Relaxed structures from a DFT study of the gas-phase abstraction Pt(CH3)2(CO)2 + OH → Pt(CH2)(CH3)(CO)2 + H2O

They can include metastable forms and fragments. Learned potentials proposed many of the starting structures.

The reactants' complex (4 C, 7 H, 3 O and 1 Pt atoms, doublet), relaxed in ωB97X-D3(BJ):
15
pbc="F F F"
Pt -0.158 0.371 0.471
C -1.026 0.079 -1.391
H -2.032 -0.363 -1.331
H -1.103 1.053 -1.903
H -0.397 -0.579 -2.006
C 1.632 0.29 -0.578
H 2.498 0.655 -0.005
H 1.552 0.885 -1.5
H 1.826 -0.758 -0.852
C 0.896 0.671 2.137
O 1.559 0.79 3.044
C -1.995 0.438 1.254
O -3.058 0.408 1.635
O -0.167 -1.77 0.948
H -0.026 -2.169 0.077
